According to r2SCAN, substitutional carbon (C_O) near the interface in an amorphous Al2O3-on-InGaZnO4 stack, both layers amorphous (depth in a-InGaZnO4 = 6.9 Å, relative to interface 1) (remark: one site in one model; a metastable level in HSE06; the glass itself may hold the carrier; includes a wider rearrangement of the stack; an unsure charge correction; the same calculation in HSE06 missed its lab check) has a transition level above valence band of amorphous InGaZnO4 (+5/+4) of 0.88 eV.
According to TASK, oxygen interstitial close to the amorphous HfO2/amorphous InGaZnO4 interface (0.8 Å deep in amorphous HfO2 measured from interface 2, 0 state with 1 Hf, 1 In and 1 O neighbours, -2 state with 3 Hf and 1 In neighbours) (remark: one site in one model; a metastable level in HSE06; not converged with the cell's size; the same calculation in HSE06 missed its lab check) has a transition level above valence band of amorphous InGaZnO4 (-1/-2) of 1.22 eV.
At the HISS level, V_O near the a-SiO2/a-InGaZnO4 interface, model 2 (depth in a-InGaZnO4 = 3.2 Å, relative to interface 1) (remark: one site in one model; one charge is only metastable; the glass itself may hold the carrier; the defect moves or rebonds away from this site; a lower state of another sort isn't counted; an unsure charge correction; a lower structure may be missing; the same calculation in HSE06 missed its lab check) shows a transition level above valence band of amorphous InGaZnO4 (+2/+1) of 4.03 eV.